{"formula": "AsGaPTl", "sg": "Pmm2, orthorhombic", "case": "subjected to -0.75% equibiaxial strain parallel to (001), a {001} plane of the underlying tetragonal lattice", "xc": "PW91", "computed gap between filled and empty levels [eV]": 0.000}
{"formula": "BiBr6Sb", "sg": "R3, rhombohedral", "xc": "optB88-vdW", "mean electron mass [electron masses]": 0.68}
{"formula": "NaTl", "sg": "Fd-3m, cubic", "case": "indium substitutional on thallium (In_Tl), In doping level: 25%", "xc": "GGA-PBEsol", "mean distance from the doped site to its 8 nearest neighbours [Å]": 3.214, "change in volume per atom [%]": -1.784}
{"formula": "ordered InTe0.5Se0.5", "sg": "R3m, rhombohedral", "case": "two-dimensional (2D) nanosheet, 1L", "xc": "r2SCAN+D3(BJ)", "remark": "doubtful", "electron affinity [eV]": 4.32}
{"formula": "Pt2Sn3", "sg": "P63/mmc, hexagonal", "xc": "GGA-PBE", "density of states within about 0.2 eV of the Fermi level [states/eV per atom]": 0.332}
{"formula": "In3GaSe3S", "sg": "P3m1", "case": "neutral Se vacancy (site 2 of 3), 32-atom cell", "xc": "r2SCAN+D4", "remark": "doubtful", "computed widest gap near the Fermi level [eV]": 0.394}
{"formula": "Te2W", "sg": "Pmn21, orthorhombic", "case": "two-dimensional (2D) nanosheet, 2L", "xc": "r2SCAN+D3(BJ)", "density of states within about 0.2 eV of the Fermi level [states/eV per atom]": 0.148}
{"formula": "Fe2Ni8PdPt", "sg": "Pm, monoclinic", "xc": "GGA-PBE", "density of states within about 0.4 eV of the Fermi level [states/eV per atom]": 1.086, "spin polarisation near the Fermi level [%]": -55.79, "largest spin moment on one atom [μB]": 2.951}
{"formula": "Al3InN4", "sg": "Cm", "case": "(010) surface, 4.8 Å film", "xc": "HSE", "computed band gap [eV]": 2.22}
{"formula": "IrRu2", "case": "(0001)-oriented slab, parent-cubic {111} orientation, thickness of about 13 Å, with replacement of the outermost ruthenium by silver", "xc": "RPBE", "work function [eV]": 4.61}
{"formula": "alpha-Ti(11-20) surface", "case": "7.3 Å thin film", "measured": "Ti (P63/mmc): work function = 4.33 eV (clean surface in vacuum)", "xc": "GGA-PBE", "work function [eV]": 3.20}
{"formula": "RhSb3", "sg": "Im-3", "case": "(110) surface, 16.3 Å film", "xc": "PET-OMat-S+D3(BJ) (machine-learned potential)", "surface energy [J/m²]": 1.29}
{"formula": "Ga3Pt2", "sg": "P-3m1, trigonal", "xc": "GGA-PBE", "remark": "doubtful: it includes the strain energy of another functional's geometry", "energy of formation [eV per atom]": -0.59}
{"formula": "MgCdZnO3", "sg": "P21/m", "xc": "HSE", "computed band gap [eV]": 2.58}
{"formula": "LiSb", "sg": "P4/mmm, tetragonal", "case": "gallium substitutional on lithium (Ga_Li), 1/16 substitution", "xc": "LDA", "remark": "doubtful", "density of states within about 0.4 eV of the Fermi level [states/eV per atom]": 0.363}
{"formula": "ordered NbAs0.5P0.5(010) surface", "sg": "Imm2, orthorhombic", "case": "3.4 Å thin film", "xc": "GGA-PBEsol", "surface energy [J/m²]": 2.14}